gas-phase ligand exchange between RhCl3 and BH3 to form RhHCl2 and BH2Cl; ωB97M-V//ωB97X-D3(BJ); Eckart-barrier tunneling enhancement factor at the highest saddle point of the singlet route at 100 °C 1; Eckart-barrier tunneling enhancement factor at the highest saddle point of the singlet route at 200 °C 1; Eckart-barrier tunneling enhancement factor at the highest saddle point of the singlet route at 300 °C 1; Eckart-barrier tunneling enhancement factor at the highest saddle point of the singlet route at 400 °C 1
protolytic elimination of HF from NbF5 + H2O2 to form Nb(OOH)F4 in the gas phase; ωB97M-V//ωB97X-D3(BJ); Eckart tunneling coefficient of the highest-lying transition state at 100 °C 1.2; Eckart tunneling coefficient of the highest-lying transition state at 200 °C 1.1; Eckart tunneling coefficient of the highest-lying transition state at 300 °C 1.1; Eckart tunneling coefficient of the highest-lying transition state at 400 °C 1.1